Q: What does r2SCAN+rVV10 give for C14H12ClNO2 (space group P-1, no. 2)?
A: The ⟨V_Bader⟩(C) is 9.9 Å^3, the ⟨V_Bader⟩(H) is 5.9 Å^3, the ⟨V_Bader⟩(O) is 16.6 Å^3, the ⟨V_Bader⟩(N) is 13.9 Å^3 and the ⟨V_Bader⟩(Cl) is 30.4 Å^3.

Task: estimate the r²SCAN result for MgAlF5 (space group C2/c, no. 15).
Answer: ⟨V_Bader⟩(Mg) 4.7 Å^3, ⟨V_Bader⟩(Al) 3.0 Å^3 and ⟨V_Bader⟩(F) 13.8 Å^3

Q: What does r2SCAN+U+rVV10 give for KCuHgCl5 (space group C2/c)?
A: The ⟨V_Bader⟩(K) is 21.4 Å^3, the ⟨V_Bader⟩(Cu) is 13.6 Å^3, the ⟨V_Bader⟩(Hg) is 20.1 Å^3 and the ⟨V_Bader⟩(Cl) is 31.1 Å^3.

Q: What does r2SCAN+U+rVV10 give for LiVH4P4O14 (space group P-1)?
A: The ⟨V_Bader⟩(Li) is 4.2 Å^3, the ⟨V_Bader⟩(V) is 7.9 Å^3, the ⟨V_Bader⟩(H) is 1.2 Å^3, the ⟨V_Bader⟩(P) is 2.8 Å^3 and the ⟨V_Bader⟩(O) is 15.8 Å^3.

Task: estimate the r2SCAN+rVV10 result for GeNb4Te4 (space group Pbam, no. 55).
Answer: ⟨V_Bader⟩(Ge) 15.8 Å^3, ⟨V_Bader⟩(Nb) 15.6 Å^3 and ⟨V_Bader⟩(Te) 40.2 Å^3

Task: estimate the r²SCAN result for Sr3Cu4Au2 (space group C2/m, no. 12).
Answer: ⟨V_Bader⟩(Sr) 19.4 Å^3, ⟨V_Bader⟩(Cu) 21.9 Å^3 and ⟨V_Bader⟩(Au) 31.4 Å^3

Task: estimate the r²SCAN result for Rh8Pt2Al (space group C2/m).
Answer: ⟨V_Bader⟩(Rh) 14.6 Å^3, ⟨V_Bader⟩(Pt) 15.7 Å^3 and ⟨V_Bader⟩(Al) 5.2 Å^3

Q: What does r²SCAN give for ZrCuZn (space group P6_3/mmc, no. 194)?
A: The ⟨V_Bader⟩(Zr) is 15.0 Å^3, the ⟨V_Bader⟩(Cu) is 16.3 Å^3 and the ⟨V_Bader⟩(Zn) is 16.1 Å^3.

Task: estimate the r2SCAN+rVV10 result for Ca4BiNSe (space group Cmcm, no. 63).
Answer: ⟨V_Bader⟩(Ca) 14.4 Å^3, ⟨V_Bader⟩(Bi) 54.2 Å^3, ⟨V_Bader⟩(N) 18.8 Å^3 and ⟨V_Bader⟩(Se) 43.6 Å^3

Task: estimate the r²SCAN result for SrNiIn (space group Pnma, no. 62).
Answer: ⟨V_Bader⟩(Sr) 19.6 Å^3, ⟨V_Bader⟩(Ni) 22.8 Å^3 and ⟨V_Bader⟩(In) 27.2 Å^3

Task: estimate the r2SCAN+rVV10 result for LiInThCl6 (space group P-31c, no. 163).
Answer: ⟨V_Bader⟩(Li) 3.7 Å^3, ⟨V_Bader⟩(In) 31.0 Å^3, ⟨V_Bader⟩(Th) 20.2 Å^3 and ⟨V_Bader⟩(Cl) 34.8 Å^3

Q: What does r²SCAN give for UCuGe (space group P-6m2)?
A: The ⟨V_Bader⟩(U) is 22.2 Å^3, the ⟨V_Bader⟩(Cu) is 16.2 Å^3 and the ⟨V_Bader⟩(Ge) is 21.2 Å^3.

Task: estimate the r²SCAN result for CrIr2Pd (space group R-3m, no. 166).
Answer: ⟨V_Bader⟩(Cr) 9.6 Å^3, ⟨V_Bader⟩(Ir) 16.2 Å^3 and ⟨V_Bader⟩(Pd) 14.2 Å^3

Q: What does r²SCAN give for LiTaIr2 (space group Fm-3m)?
A: The ⟨V_Bader⟩(Li) is 2.8 Å^3, the ⟨V_Bader⟩(Ta) is 11.9 Å^3 and the ⟨V_Bader⟩(Ir) is 21.2 Å^3.

Q: What does r²SCAN give for ScZrAgIn (space group F-43m, no. 216)?
A: The ⟨V_Bader⟩(Sc) is 12.6 Å^3, the ⟨V_Bader⟩(Zr) is 18.4 Å^3, the ⟨V_Bader⟩(Ag) is 25.1 Å^3 and the ⟨V_Bader⟩(In) is 29.1 Å^3.

Task: estimate the r²SCAN result for AuCd-type MoIr.
Answer: ⟨V_Bader⟩(Mo) 12.6 Å^3 and ⟨V_Bader⟩(Ir) 16.9 Å^3

Task: estimate the r²SCAN result for Sc4ZrN5 (space group Immm, no. 71).
Answer: ⟨V_Bader⟩(Sc) 8.8 Å^3, ⟨V_Bader⟩(Zr) 10.9 Å^3 and ⟨V_Bader⟩(N) 13.8 Å^3

Task: estimate the r²SCAN result for SrYAgS3 (space group Pnma).
Answer: ⟨V_Bader⟩(Ag) 18.4 Å^3, ⟨V_Bader⟩(Sr) 19.2 Å^3, ⟨V_Bader⟩(Y) 14.3 Å^3 and ⟨V_Bader⟩(S) 29.7 Å^3

Q: What does r²SCAN give for Sr3Ag2Au (space group Cmmm, no. 65)?
A: The ⟨V_Bader⟩(Sr) is 20.7 Å^3, the ⟨V_Bader⟩(Ag) is 36.2 Å^3 and the ⟨V_Bader⟩(Au) is 38.4 Å^3.

Task: estimate the r²SCAN result for Nb12Sn3Te (space group Pmmm, no. 47).
Answer: ⟨V_Bader⟩(Nb) 17.2 Å^3, ⟨V_Bader⟩(Sn) 22.2 Å^3 and ⟨V_Bader⟩(Te) 23.8 Å^3

Q: What does r²SCAN give for USbAs (space group P4/nmm, no. 129)?
A: The ⟨V_Bader⟩(U) is 21.4 Å^3, the ⟨V_Bader⟩(Sb) is 25.9 Å^3 and the ⟨V_Bader⟩(As) is 27.2 Å^3.

Q: What does r²SCAN give for Sn6NbOF15 (space group Cc, no. 9)?
A: The ⟨V_Bader⟩(Sn) is 24.6 Å^3, the ⟨V_Bader⟩(Nb) is 8.9 Å^3, the ⟨V_Bader⟩(O) is 16.4 Å^3 and the ⟨V_Bader⟩(F) is 15.5 Å^3.

Task: estimate the r²SCAN result for Ir2FeAl (space group P4/mmm, no. 123).
Answer: ⟨V_Bader⟩(Ir) 20.3 Å^3, ⟨V_Bader⟩(Fe) 9.3 Å^3 and ⟨V_Bader⟩(Al) 4.2 Å^3

Task: estimate the r²SCAN result for Hf4CoSi (space group I422).
Answer: ⟨V_Bader⟩(Hf) 17.6 Å^3, ⟨V_Bader⟩(Co) 18.1 Å^3 and ⟨V_Bader⟩(Si) 21.0 Å^3

Q: What does r²SCAN give for RbMnZnH6 (space group P-6m2, no. 187)?
A: The ⟨V_Bader⟩(Rb) is 27.0 Å^3, the ⟨V_Bader⟩(Mn) is 12.3 Å^3, the ⟨V_Bader⟩(Zn) is 13.8 Å^3 and the ⟨V_Bader⟩(H) is 8.4 Å^3.

Q: What does r2SCAN+rVV10 give for Sb5Se8 (space group F-43m)?
A: The ⟨V_Bader⟩(Sb) is 23.4 Å^3 and the ⟨V_Bader⟩(Se) is 35.7 Å^3.

Q: What does r²SCAN give for Sr2CaTeO6 (space group Fm-3m, no. 225)?
A: The ⟨V_Bader⟩(Sr) is 17.7 Å^3, the ⟨V_Bader⟩(Ca) is 10.3 Å^3, the ⟨V_Bader⟩(Te) is 8.0 Å^3 and the ⟨V_Bader⟩(O) is 14.5 Å^3.

Task: estimate the r2SCAN+U+rVV10 result for CsAgMn2I8 (space group R-3, no. 148).
Answer: ⟨V_Bader⟩(Cs) 41.2 Å^3, ⟨V_Bader⟩(Ag) 19.1 Å^3, ⟨V_Bader⟩(Mn) 15.8 Å^3 and ⟨V_Bader⟩(I) 46.3 Å^3

Q: What does r²SCAN give for Mn2Pd4GaSb (space group R-3m, no. 166)?
A: The ⟨V_Bader⟩(Mn) is 11.2 Å^3, the ⟨V_Bader⟩(Pd) is 17.7 Å^3, the ⟨V_Bader⟩(Ga) is 12.8 Å^3 and the ⟨V_Bader⟩(Sb) is 19.4 Å^3.

Q: What does r2SCAN+rVV10 give for C26H30N8O6S2 (space group P-1, no. 2)?
A: The ⟨V_Bader⟩(C) is 10.5 Å^3, the ⟨V_Bader⟩(H) is 4.8 Å^3, the ⟨V_Bader⟩(O) is 17.3 Å^3, the ⟨V_Bader⟩(N) is 15.9 Å^3 and the ⟨V_Bader⟩(S) is 5.0 Å^3.

Task: estimate the r²SCAN result for 4H-barium ruthenate (space group P6_3/mmc, no. 194).
Answer: ⟨V_Bader⟩(Ba) 21.8 Å^3, ⟨V_Bader⟩(Ru) 10.4 Å^3 and ⟨V_Bader⟩(O) 12.0 Å^3

Q: What does r2SCAN+rVV10 give for In2BiTe (space group Cmcm, no. 63)?
A: The ⟨V_Bader⟩(In) is 25.7 Å^3, the ⟨V_Bader⟩(Bi) is 36.5 Å^3 and the ⟨V_Bader⟩(Te) is 42.3 Å^3.